Calculated properties

Compound  Symmetry  System  Theory  Computed VBM–CBM gap [eV]
trigonal Al2NP  P3m1  at 2.5 gigapascals  HSE06  0.3
Ga3AlSb4  Pmm2  -  HSE06  1.0